DFT results

HSE06 predicts that ScOI (P4/m, #83) has a net magnetic moment μ of 0.00 μ_B/atom. revTPSS gives MgNi14In4SbN4 (P21/m, #11) a net magnetic moment μ of 0.00 μ_B/atom.